DFT results

* NiSiO3 [C2/c], (001) surface, 4.9 Å film: optB88-vdW (remark: doubtful: it includes the strain energy of another functional's geometry) surface energy per unit area 1.46 J/m^2
* Ca1 Ga1 In1 La1 [F4̄3m, cubic], (110)-oriented surface, 5.3 Å thick layer: vdW-DF density of states within about 0.2 eV of the Fermi energy 1.183 states/eV per atom
* TiMnAl2 [P4/mmm]: DFT (PBEsol) net spin moment 0.60 μB/atom
* rock-salt lead monoselenide, substitutional Ti on the Pb site (Ti_Pb), 1 of 16 replaced: WC (remark: doubtful: the moment doesn't fit the electron count, so bands are partly filled on this k-mesh) total magnetic moment per cell 1 Bohr magnetons, largest single-site spin moment (m_max) 1.190 Bohr magnetons
* Co12 Mo1 Nb1 Ta2 [C2, monoclinic], neutral Co vacancy defect (Vac_Co) (site 1 of 6), 32-atom supercell, referenced to the pure elements: HSE06 hybrid DFT (remark: doubtful: it includes the strain energy of another functional's geometry) E_f 1.14 eV
* Ba1 Si1 Te3 [P1̄, triclinic], (010)-oriented surface, 7.7 Å thick layer: PBEsol+D3(BJ) (remark: doubtful: it includes the strain energy of another functional's geometry) surface energy per unit area 0.45 J/m^2
* La1 Sc2 Y2, (101)-oriented slab, ca. 12 Å thick, in the ordered crystal's own setting, outermost Sc sites occupied by Zr: DFT (PBEsol) vacuum work function 3.08 eV
* Hf5 N7 Nb1 Ti1 [R3m, rhombohedral], substitutional Sn on the Hf site (Sn_Hf) (site 4 of 5), 20% Sn-doped: r2SCAN-L density of states within about 0.4 eV of the Fermi energy 0.262 states/eV per atom